We ran r²SCAN on Li₃NbS₄ (space group P4̄3m, no. 215) and found that its calculated band gap E_g is 3.13 eV.
When Dy₆IrO₁₂ (space group R3̄, no. 148) is calculated with HSE (remark: 4f levels left out), the calculated band gap E_g is 1.99 eV.